{"compound": "Ti₃Cr₂N₅(100) surface", "space_group": "C2/m", "system": "8.5 Å thick", "method": "DFT-PBEsol", "surface energy [J/m²]": 2.69}
{"compound": "Hf₂ZrSe₃Te₃", "system": "isolated sheet", "method": "DFT-PBE", "density of states within about 0.4 eV of the Fermi level [states/eV per atom]": 0.210}
{"compound": "Sn₃SiO₈", "space_group": "Immm", "system": "neutral Sn vacancy (V_Sn) (site 2 of 2), simulation box of 36 atoms", "method": "DFT-PBEsol", "mean outward shift of the defect site's first shell of neighbours [Å]": 0.058, "largest shift of a host atom [Å]": 0.183}
{"compound": "Ti₃Co₃Ge₂Si", "space_group": "P3", "system": "neutral Co vacancy (V_Co), 27-atom supercell, referenced to the pure elements", "method": "MACE-MPA-0 (machine-learned potential)", "formation energy [eV]": 1.61}